First-principles data

r2SCAN+U+rVV10 run on orthorhombic FeCl3 (ferric chloride) (space group #71) finished: calculated minimum direct energy gap = 1.57 eV
r2SCANh run on Ra2LaBiO6 (space group P-3m1) finished: calculated minimum direct energy gap = 3.03 eV, crystallographic density Dx = 7.08 g/cm3, E_compound − E_competing phases = 268 meV per atom
r2SCAN meta-GGA run on Cu3ScS3 (space group R-3) finished: calculated minimum direct energy gap = 1.36 eV; vs measured: Cu3ScS3 (trigonal, P-3): band gap 1.86 eV (thermal gap from conductivity)
r2SCAN meta-GGA run on monoclinic VF4 (vanadium tetrafluoride) (space group #14) finished: calculated minimum direct energy gap = 1.57 eV